RPBE//r2SCAN+rVV10 predicts that the removal of one surface atom as Mo(g) on bare Mo(100) following hydrogen adsorption, 7.6 × 10¹⁴ cm⁻² H added (simulation cell with a 0.79 nm² cross-section parallel to the surface) (remark: not checked against measurements; an upper bound; r2SCAN+rVV10's magnetism here may be an artefact) has a removal energy at the easiest site found, with any ligands taken from the surface of 5.91 eV.
RPBE//r2SCAN+rVV10 gives the reaction Zr(NMe3)* + 4 F* → Zr vacancy + ZrF4(NMe3)(g) at a top Zr atom (originally bonded to 6 F; already out on the surface, 6.4 Å from its lattice site) on fluorinated monoclinic ZrO2(-111), with 18.0 F per nm² (in a rebuilt form of the surface, 1.33 nm² cell) (remark: not checked against measurements; the surface has many rebuilt forms, and lower ones may exist; the surface is metastable, as it has a lower form) a ΔE_des of the etch product of 0.59 eV.
PW6B95-D3(BJ)//ωB97X-D3(BJ) predicts that the gas-phase silylation Ir(Me-amd)(CO)2 + Si2H6 → Ir(SiH3)(CO)2 + SiH3N(C(CH3)(NCH3))(CH3) (Me-amd: N,N'-dimethylacetamidinate) (remark: not checked against measurements) has a TS enthalpy at 298 K relative to separated reactants (singlet pathway, step 1 of 2) of 36.5 kJ/mol.
HSE06 on r2SCAN geometries predicts that ZnO (space group P63mc) doped with 1.2×10²¹ cm⁻³ P (2.78% of the Zn sublattice) (periodic array of neutral dopants, undoped r2SCAN lattice, site symmetry m, no SOC) (remark: this method missed its lab check; another form is close in energy, and other methods may prefer it) has a Fermi energy measured from the top of the valence band of 3.624 eV, an optical band gap widening of 1.255 eV, an electron optical effective mass of 0.474 m_0 and an ωp (unscreened) of 1.85 eV.
HSE gives a Ru-for-Ge substitution in rutile GeO2 (charge +1, spin 3/2, about D2h symmetry) an integrated spin density summed over all Ge sites of 0.04 electrons, an integrated spin density summed over all O sites of 0.86 electrons and an integrated spin density summed over all Ru sites of 2.10 electrons.
r2SCAN on HSE06 geometries predicts that Fe at an interstitial site in zinc-blende GaAs (charge +2, spin 2, about C3v symmetry, nucleus: Ga with 4 As at 2.44 to 2.51 Å, 5.12 Å from the atom with the most spin) (remark: the isotropic part lacks core polarization; in a test radical the isotropic part was over 25% off the all-electron value) has a ⁶⁹Ga isotropic hyperfine coupling of -16.4 MHz and a b(⁶⁹Ga) (axial hf term, A∥ = a + 2b) of -0.35 MHz.
HISS + transition-state theory with a kT/h prefactor gives a Ge dangling bond (backed by three Si) near the interface of SiO2 on relaxed Si0.75Ge0.25(001) (0.5 Å into the Si0.75Ge0.25 from interface 2, total charge +1, reaction: Ge-H + H in a bond of the channel → bare Ge + H2) (remark: one path at one site in one model; may include a change elsewhere in the stack; the reactants have a lower arrangement; the same calculation in HSE06 missed its lab check) a log10(k_forward [s⁻¹]), ZPE included, at 125 °C of -6.8 and a log10(k_forward [s⁻¹]), ZPE included, at 400 °C of 1.5.
r2SCAN ΔSCF predicts that a Li-for-Ga substitution complexed with H at an interstitial site in wurtzite GaN (P63mc, no. 186) (charge -1, atom: Ga with 4 N at 1.91 to 1.97 Å and 1 Li at 2.66 Å, 2.7 Å from the defect) (remark: such values missed their lab check, which had only other elements) has a Ga 2p BE shift vs. pristine crystal of -0.56 eV, an initial-state component of the gallium 2p XPS chemical shift, referenced to the defect-free host of -0.54 eV and a core-hole screening component of the gallium 2p XPS chemical shift vs. the defect-free crystal of -0.02 eV.
r²SCAN gives C diffusion along the coincidence interface of Ru(0001) with β-Si3N4(0001) (25:3 lattice match, 30° rotation, strains of 2.6% and 2.6% in Si3N4) (remark: this method missed its lab check; an idealized interface) an activation energy for diffusion along [2-1-10] (including any defect formation energy) of 1.51 eV, an activation energy for diffusion along [01-10] (including any defect formation energy) of 1.51 eV, an activation energy in the easiest direction minus the bulk value of 0.05 eV and a ΔQ + E_seg for the direction of lowest activation energy, with ΔQ = Qgb − Q_bulk of -1.21 eV.
r²SCAN predicts that an O atom (bonded to 1 In, 1 Ga and 1 Zn; 2.62 Å from the defect) at interstitial H (charge -1; as H on metal; nearest metals Ga at 1.6 Å, Zn at 2.6 Å, Ga at 2.8 Å, Zn at 2.9 Å and In at 3.0 Å) in amorphous InGaZnO_x (In/Ga/Zn molar ratio 1/2/1) (remark: such values missed their lab check; a learned potential made the glass; usually not the lowest form at this charge; includes a lasting rearrangement of the glass; the sign means little, as η is near 1) has an oxygen-17 quadrupolar coupling C_Q of 5.23 MHz and an asymmetry ηQ of the quadrupole coupling tensor of 0.90.
r²SCAN gives cleavage on the (100) plane of Rh2Si (Pnma) (Co2Si-type structure, axes b < a < c, cut between atomic planes 0.72 Å apart, with Rh outermost on both sides) a cohesive stress at a rigid separation of 1.4 Å of 19.0 GPa, a cohesive stress at a rigid separation of 1.9 Å of 11.4 GPa, a cohesive stress at a rigid separation of 2.6 Å of 4.84 GPa and a cohesive stress at a rigid separation of 3.6 Å of 1.25 GPa.
r²SCAN gives an O atom (bonded to 1 In, 2 Ga and 1 Zn; 3.04 Å from the defect) at an O vacancy holding one H (charge +1; as H on metal; the missing O was bonded to 1 In, 1 Ga and 2 Zn; nearest metals Zn at 1.9 Å, Zn at 2.0 Å, Ga at 2.1 Å, In at 2.4 Å and In at 3.3 Å) in amorphous InGaZnO_x (In/Ga/Zn molar ratio 2/3/1) (remark: not checked against measurements; a learned potential made the glass; without the cell's charged background, about 0.2 eV higher per unit of positive charge; with the core hole its sign may differ) an initial-state chemical shift of the O 1s binding energy from its mean in the defect-free film of 0.74 eV and an initial-state O 1s core-level binding energy shift relative to the same atom in the defect-free structure of 0.07 eV.
ωB97X-D3(BJ) gives the gas-phase oxidative addition Ru(CH3)Cp(CO) + GeH4 → RuH(GeH3)(CH3)Cp(CO) an internuclear distance R(Ge-H) of the ruptured bond in the reaction product of 2.08 angstrom, a Mayer's bond order for the ruptured germanium-hydrogen bond in the reaction product of 0.18, a d(Ru–Ge) of the new bond in the product of 2.44 angstrom, a MBO of the newly formed Ru–Ge bond in the product of 0.79, a d(Ru–H) of the new bond in the product of 1.59 angstrom and a MBO of the newly formed Ru–H bond in the product of 0.71.
GGA-PBEsol gives one Ag adatom on the Au(111) surface biaxially compressed by 3% (remark: the same calculation in r2SCAN+rVV10 missed its lab check on metal adatoms) an E_ads (vs. isolated atom, negative = bound) of -2.362 eV.
binary-encounter-Bethe (BEB) theory on G0W0 levels//ωB97X-D3(BJ) gives gaseous Ta(NtBu)(NEtMe)3 (name: (tert-butylimido)tris(ethylmethylamido)tantalum (TBTEMT)) (remark: not checked against measurements) an electron-impact total ionization cross section (TICS) at 50 eV of 53.1 Å², an electron-impact total ionization cross section (TICS) at 70 eV of 55.8 Å², an electron-impact total ionization cross section (TICS) at 100 eV of 53.9 Å², an electron-impact total ionization cross section (TICS) at 200 eV of 42.4 Å², an electron-impact total ionization cross section (TICS) at 500 eV of 24.7 Å² and an electron-impact total ionization cross section (TICS) at 1000 eV of 14.9 Å².
binary-encounter-Bethe (BEB) theory on G0W0 levels//ωB97X-D3(BJ) gives gaseous In(SiH3)3 (name: tris(silyl)indium) (remark: not checked against measurements) a rate coefficient for ionization by electron impact (Maxwell–Boltzmann distribution, k_BT_e = 2 eV) of 8.3e-16 m³/s, a rate coefficient for ionization by electron impact (Maxwell–Boltzmann distribution, k_BT_e = 3 eV) of 6e-15 m³/s, a rate coefficient for ionization by electron impact (Maxwell–Boltzmann distribution, k_BT_e = 5 eV) of 3.5e-14 m³/s and a rate coefficient for ionization by electron impact (Maxwell–Boltzmann distribution, k_BT_e = 10 eV) of 1.6e-13 m³/s.
LAK on r2SCAN geometries gives an O atom (bonded to 2 In and 2 Zn; 3.20 Å from the defect) at an O vacancy (charge 0; the missing O was bonded to 1 In and 3 Zn; nearest metals In at 1.4 Å, Zn at 1.9 Å, Zn at 2.0 Å, Zn at 2.2 Å and Zn at 3.2 Å) in amorphous InGaZnO_x (In/Ga/Zn molar ratio 2/1/3) (remark: such values missed their lab check; a learned potential made the glass) an oxygen-17 quadrupolar coupling C_Q of 2.10 MHz.
HSE gives Ca migration by the vacancy mechanism in θ-Al2O3 (C2/m) (path: the lowest for long-range travel along one line, on Al's site, paired with a vacancy of Al, charge -4) (remark: depends on the cell's size; a rival form or path lies close; not checked against measurements) an activation volume for migration (positive when the barrier increases with pressure) of 10.6 Å3, a strain derivative of the migration barrier for biaxial strain in the (001) plane (tensile positive) of -435 meV/% and a strain coefficient of the migration energy under uniaxial tension along [100] of -46 meV/%.
harmonic transition-state theory on rev-vdW-DF2 gives the reaction Al(EtCp)I2* → Al(EtCp)I* + I* on Al/Ir-terminated IrAl(110) (remark: this method missed its lab check on barriers; an adsorbate's ring lies on the surface, and has nearly left its metal; DFT didn't follow the whole path) a log10 of the forward rate constant in s⁻¹ at 200 °C of 12.1, a log10 of the forward rate constant in s⁻¹ at 300 °C of 12.1, a log10 of the forward rate constant in s⁻¹ at 400 °C of 12.1 and a log10 of the reverse rate constant in s⁻¹ at 300 °C, per site at unit coverages of 8.3.
HSE06 ΔSCF predicts that an O atom (bonded to 1 H at 0.97 Å and 2 Si at 1.76 to 1.87 Å; bonded to the added H; 1.0 Å into the amorphous SiO2 from the interface at the Si face (0001) of 4H-SiC) at a regular C-C bond with added 2 H (charge +2; 0.1 Å into the 4H-SiC from the interface at the Si face (0001) of 4H-SiC) in a stack of SiO2 on 4H-SiC(0001) and (000-1) (model 4) (remark: atoms' shifts narrowly missed their lab check; one small model of the interface; a bond of the stack has broken; the named bond stays whole, and another breaks) has an O 1s binding energy shift relative to the average inside the defect-free amorphous SiO2 of 3.36 eV.
BEEF-vdW on rev-vdW-DF2 geometries gives an ordered monolayer of the phosphonic acid C7H9O3P (R-PO(OH)2 → RPO3H* + ½ H2, R = benzyl) on Rh(111) (clean surface) (coverage 3.22 molecules nm⁻², 1 per surface cell) (remark: this kind of calculation missed its lab check; such changes were mostly too negative) a Φ_coated − Φ_uncoated of -0.93 eV.
r2SCAN with HSE06 band edges predicts that Ag at an interstitial site in tetragonal BaTiO3 (P4mm, no. 99) (remark: the perfect host is probably unstable at 0 K; a lower state may be missing; less sure for a partly filled d or f shell; the host's gap is unsure) has a (2+/3+) charge transition level above the VBM of 1.53 eV, a (2+/3+) charge transition level below the CBM of 1.78 eV, a (1+/2+) charge transition level above the VBM of 2.00 eV and a (1+/2+) charge transition level below the CBM of 1.31 eV.
HSE06 on r2SCAN geometries predicts that an O atom (bonded to 2 In and 2 Zn; 3.25 Å from the defect) at an O vacancy (charge 0; the missing O was bonded to 3 In and 1 Ga; nearest metals In at 1.5 Å, Ga at 1.8 Å, In at 2.3 Å, In at 2.4 Å and Zn at 3.0 Å) in amorphous InGaZnO_x (In/Ga/Zn molar ratio 3/1/2) (remark: such values missed their lab check; a learned potential made the glass; it may ionize in a larger cell) has an oxygen-17 quadrupolar coupling C_Q of 1.69 MHz.
r2SCAN on HSE06 geometries predicts that a La-for-Zr substitution complexed with a Nb-for-Zr substitution in baddeleyite (ZrO2) (charge +1, spin 1/2, about C1 symmetry, nucleus: O with 1 O at 2.10 Å and 4 Zr at 2.21 to 2.51 Å, with the most spin) (remark: a lower, rearranged state exists) has a ¹⁷O CQ of -6.84 MHz and a local spin population from Voronoi analysis of 0.456 electrons.